Simulation summary

r²SCAN run on nickel(III) phosphate (space group I41/a), pressurized to 6 GPa finished: density of states N(E) averaged over approximately E_F ± 0.4 eV = 0.341 states/eV per atom, spin polarization near the Fermi level = -96.18 %, highest spin magnetic moment among all atomic sites = 1.990 μ_B
WC run on Al3SiCP2N (space group Pm), 46% unlike-species pairs, Pm ordering finished: density of states N(E) averaged over approximately E_F ± 0.4 eV = 0.055 states/eV per atom
PBE0 run on rutile hafnium oxide (space group P42/mnm) finished: computed minimum direct energy gap = 6.387 eV [lab value: HfO2 (phase not stated): smallest direct gap = 5.9 eV]
r²SCAN run on LaZrNO2 (space group Pmma), with the lattice vectors of LaTiNO2 finished: conduction-band effective mass = 0.50 m_e